In3Pt2 (space group C2/m, No. 12)
functional: r2SCAN meta-GGA
computed band gap: 0.00 eV